Task: estimate the PET-OMat-S+D3(BJ) (machine-learned potential) result for InN₅Sc₄ (space group #139).
Answer: bulk modulus 196 GPa

Task: estimate the r²SCAN result for B1 AsLa.
Answer: bulk modulus 70 GPa
When AsLa (Fm-3m) is measured, the bulk modulus is 92 GPa.